{"compound": "S added to a Si dangling bond backed by two C and one N, near the interface between nitrided SiO₂ and the (11-20) face of 4H-SiC", "system": "interface 2, 0.7 Å inside the 4H-SiC", "method": "TASK", "remark": "one site in one model; shallow levels aren't counted; a lower structure may be missing", "equilibrium defect charge at E_F − E_V = 0, referenced to the 4H-SiC valence band [e]": 0.00, "q(E_F = E_C), 4H-SiC [e]": -1}